Calculated properties

With DFT-PBE, we obtain for NaSr₂IO₆ [P2₁/c] a ρ_calc of 4.90 g/cm3 and a cohesive energy of 4.21 eV atom⁻¹.